Calculated properties

crystal	symmetry	case	functional	remark	electronic density of states near the Fermi level (within about 0.4 eV) [states/eV per atom]
Mo4Mn5CrFe2	C2/m	-	HSE06	doubtful: the average over energy may be far from the value at the Fermi level itself, and can even change the other way	0.808
tetragonal lanthanum nickel germanide LaNiGe	P4/nmm	neutral interstitial La, 24-atom host supercell	MS-B86bl	-	0.705